Calculated properties

Task: estimate the BEEF-vdW result for ZrTaTiWC4 (Cm).
Answer: N(E) within ~0.4 eV of EF 0.359 states/eV per atom and E_mix (ref. ZrTi2WC4 and ZrTa2WC4, both C2/m) -13.47 meV atom⁻¹